Calculated properties

LaAu4Sb (F-43m) by r2SCAN → reflectance dip wavelength 610 nm, reflectance at the local minimum of the reflection spectrum 55 %
monoclinic C8H2Cu2N12O (C2/c, monoclinic) by r2SCAN+rVV10 → single-crystal elastic constant C11 48.2 GPa, single-crystal elastic constant C12 19.5 GPa, single-crystal elastic constant C13 24.9 GPa, single-crystal elastic constant C22 30.8 GPa, single-crystal elastic constant C23 20.4 GPa, single-crystal elastic constant C33 32.1 GPa
monoclinic Ca2MnAl2Si3O13 (P21/m, monoclinic) by r2SCAN+U shifted to the HSE06 gap → b-axis refractive index at 589 nm 1.83, n(589 nm) at 7° from c 1.85, refractive index at 589 nm nearly parallel to a* 1.90
trigonal Nb10Ge6N (P-31m, trigonal) by r2SCAN → electric field gradient V_zz at Ge 9.69 ×10²¹ V/m², Ge-site field-gradient asymmetry parameter 0.83, magnitude of the Ge quadrupole coupling constant 45.9 MHz, highest pure quadrupole resonance frequency of germanium 7.20 MHz, electric field gradient V_zz at N -0.09 ×10²¹ V/m², N-site field-gradient asymmetry parameter 0.00
Cs3Sr2PuO6 (C2/m) by r2SCAN → volume 20.1 Å^3/atom
monoclinic Y5CuS4 (C2/m, monoclinic) by r2SCAN → elastic shear modulus 51.1 GPa, elastic modulus 128 GPa, Poisson's ratio 0.25, volumetric mass density 4.89 g/cm³, hydrostatic bulk modulus 85.9 GPa, universal elastic anisotropy index 0.80
monoclinic Ba3Ti20O40 (C2/m, monoclinic) by r2SCAN+U → ΔE_f -3.32 eV per atom
monoclinic SrLa4Se5 (C2/m, monoclinic) by r2SCAN+rVV10 → average QTAIM atomic volume of Sr 18.8 Å3, average QTAIM atomic volume of La 23.7 Å3, average QTAIM atomic volume of Se 34.2 Å3
orthorhombic LaRh2Sn4 (Pnma, orthorhombic) by r2SCAN → mean Bader charge on lanthanum atoms 1.40 e, mean Bader charge on rhodium atoms -1.03 e, mean Bader charge on tin atoms 0.16 e
triclinic KLi2MnBr6 (P-1, triclinic) by HSE06 → calculated minimum direct band gap 1.32 eV
monoclinic KEr(NH2)4 (C2/c, monoclinic) by r2SCAN → number of electrons in occupied 1s states per H atom 0.4, centroid of the occupied H 1s PDOS (E_VBM = 0) -5.56 eV
tetragonal Ba2Ca2BiSbS (I4mm, tetragonal) by r2SCAN shifted to the HSE06 gap + SOC → refractive index extrapolated to infinite wavelength 3.05, optical dielectric constant 9.31, RI at 589 nm 3.60, optical anisotropy Δn in the long-wavelength limit 0.242, birefringence at 589 nm 0.265, direct absorption onset at α = 1 μm⁻¹ 0.69 eV